ZnO (zinc oxide), silver-vacancy pair (Ag_Zn–V_Zn), charge +1, spin 1, about C1 symmetry, nucleus: O with 1 Ag at 1.89 Å and 2 Zn at 1.92 to 1.93 Å, 3.67 Å from the atom with the most spin
functional: DD-PBE0 on HSE06 geometries
remark: the ground state is unsure
isotropic ¹⁷O hyperfine coupling a: 0.42 MHz
axial ¹⁷O hyperfine coupling b (A∥ = a + 2b): 6.18 MHz
quadrupole coupling eQVzz/h of ¹⁷O: -10.1 MHz
net spin on the atom (in its Voronoi cell): -0.013 electrons

amorphous In2O3, O atom (bonded to 4 In; 3.12 Å from the defect) at interstitial H (charge +1; as a hydroxyl; nearest metals In at 2.5 Å, In at 2.6 Å, In at 2.7 Å, In at 2.8 Å and In at 3.0 Å)
functional: LAK on r2SCAN geometries
remark: such values missed their lab check; a learned potential made the glass
quadrupole coupling C_Q of ¹⁷O: 1.66 MHz

a-TiSi2O6, reaction Si-O + H2O → Si-OH + H-O of one molecule with one Si-O bond, single representative site, bond length 1.61 Å, bond angle 139° at the leaving O, nearest neighbors 4 O for the attacked Si and 1 Si and 1 Ti for the leaving O
functional: r2SCAN+rVV10
remark: a learned potential made the glass; other bonds change too; the attacked bond doesn't fully break; counted from a lower form of the glass
zero-point correction to the reaction energy (from the free gas and the empty glass): 0.13 eV

Si–O bond cleavage in the silicon oxynitride cluster model Si(OH)3-OSi(NH2)3 by F⁻ in aqueous solution, 3 additional explicit water molecules, 1 M etchant, associative mechanism
functional: r2SCAN-D4/SMD//B3LYP-D4
remark: this method missed its lab check
Gibbs energy of the reactant complex relative to the separated reactants (25 °C): 3.5 kJ/mol
Gibbs energy of the first transition state relative to the separated reactants (Si-F forms, 25 °C): 40.9 kJ/mol
Gibbs energy of the intermediate relative to the separated reactants (adduct, 25 °C): 29.1 kJ/mol
Gibbs energy of the second transition state relative to the separated reactants (Si-O breaks, 25 °C): 49.2 kJ/mol
Gibbs energy of the product complex relative to the separated reactants (25 °C): 15.2 kJ/mol

an extra Ni atom in amorphous Al3O3N, charge +3, mean over cells' lowest sites
functional: r2SCAN
remark: this method missed its lab check; a learned potential made the glass
distance from Ni to its nearest atom: 1.89 Å

bare Ti(0001), surface Ti atom (bonded to 9 Ti, and to 2 N of the adsorbate; 0.2 Å above the adsorbate-free surface's top heavy atom) beside the adsorbed product of the step N2H4 → NHNH2* + H* (N2H4 dissociates at a bond to H), coverage 0.84 per nm²
functional: r2SCAN ΔSCF on r2SCAN+rVV10 geometries
remark: its lab check passed, but had no case like this; the product may have lower forms
core-level Ti 2p3/2 binding energy (from the Fermi level, calibrated to one measured line): 453.84 eV
core-level Ti 2p3/2 binding-energy shift (relative to the substrate's own line): 0.12 eV
initial-state part of the Ti 2p3/2 shift (relative to the substrate's own line): 0.30 eV
final-state (screening) part of the Ti 2p3/2 shift (relative to the substrate's own line): -0.18 eV

MgO (magnesium oxide), nitrogen-sodium pair (N_O–Na_Mg), charge +4, Cs symmetry, local vibrational mode: the 3rd highest of 3
functional: r2SCAN
remark: its lab check passed, but had no case like this
harmonic wavenumber: 779 cm-1
harmonic wavenumber (¹⁵N in place of ¹⁴N at the defect's N): 765 cm-1

gaseous NiCl2(NH3), name: amminedichloronickel
functional: G0W0@ωB97X-D3(BJ)//ωB97X-D3(BJ)
remark: not checked against measurements
binding energy of occupied level 13 (counted from the highest, with levels of like energy grouped): 13.1 eV
binding energy of occupied level 14 (counted from the highest, with levels of like energy grouped): 13.3 eV
binding energy of occupied level 15 (counted from the highest, with levels of like energy grouped): 13.3 eV
binding energy of occupied level 16 (counted from the highest, with levels of like energy grouped): 14.0 eV
binding energy of occupied level 17 (counted from the highest, with levels of like energy grouped): 14.6 eV
binding energy of occupied level 18 (counted from the highest, with levels of like energy grouped): 14.8 eV

aqueous GeH2(SiH3)-SiH3 + HF reaction (Ge–Si cleavage, SiGe cluster model), direct reaction in 1 M etchant without forming an adduct, 4 extra explicit solvent waters
functional: B3LYP-D4/C-PCM
remark: this method missed its lab check; ωB97M-V's barriers for Ge and SiGe are far above those from measured etch rates
Gibbs energy rise at 25 °C (between the two points that set ωB97M-V's barrier): 180.1 kJ/mol

IrAl intermetallic (Pm-3m), silicon diffusion by exchange with a vacancy, substitutional on the Al site, paired with V_Al
functional: optB86b-vdW on r2SCAN geometries
remark: the same calculation in r2SCAN missed its lab check; an upper bound
activation energy of diffusion at a fixed vacancy concentration: 2.01 eV

clean β-Ga2O3(010) surface, C atom (in C4H10AlO; bonded to 3 H and C; 3.2 Å above the adsorbate-free surface's top heavy atom) of reacted AlMe2(OiPr) (split into C4H10AlO (on Ga and O) and CH3 (on Ga)), surface concentration Γ = 0.73 nm⁻²
functional: r2SCAN+rVV10
remark: the surface is metastable, as it has a lower form; other products may be lower
bond length C-H: 1.09 Å
bond length C-C: 1.51 Å

amorphous In-Ga-Zn oxide (In:Ga:Zn = 1:2:1), Ga atom (bonded to 5 O; 3.08 Å from the defect) at interstitial H (charge -1; as a hydroxyl; nearest metals Ga at 2.5 Å, In at 2.7 Å, In at 3.0 Å, Ga at 3.1 Å and Zn at 3.1 Å)
functional: LAK on r2SCAN geometries
remark: such values missed their lab check; a learned potential made the glass; it may ionize in a larger cell; metals trap two of the electrons, and in HSE06 such forms are almost never as stable as charge +1
quadrupole coupling C_Q of ⁷¹Ga: 9.4 MHz

La interstitial in a-La2Si2O7, charge state +3, averaged over cells
functional: DD-PBE0 on r2SCAN geometries
remark: not checked against measurements; a learned potential made the glass
barrier to migrate 10 Å from its lowest site: 4.22 eV

pyridine adsorbed on bare WC(0001), ending in W, molecularly adsorbed at 1.14 per nm²
functional: r2SCAN+rVV10
deformation energy of the surface: 0.43 eV
deformation energy of the adsorbate: 1.19 eV
interaction energy of the deformed adsorbate and surface: -4.64 eV
nonlocal dispersion term of the adsorption energy: -0.69 eV

a-Ga-Zn-O (cation ratio Ga:Zn = 1:1), O atom (bonded to 2 Ga and 1 Zn at 1.84 to 1.97 Å) (the lower in coupling of 2 such), defect-free quenched configuration #3
functional: HSE06 on r2SCAN geometries
remark: such values missed their lab check; a learned potential made the glass
quadrupole coupling C_Q of ¹⁷O: 6.18 MHz

NbSi2 (niobium silicide) (P6_222), Ni impurity, chemical potentials bounded by the elemental phases or spontaneous vacancy formation, competing compounds not considered
functional: RPBE on r2SCAN geometries
remark: the same calculation in r2SCAN missed its lab check; this route is in doubt
equilibrium activation energy of diffusion by Nb vacancies, from its most stable site (Nb-rich): 9.98 eV
equilibrium activation energy of diffusion by Nb vacancies, from its most stable site (Si-rich): 6.19 eV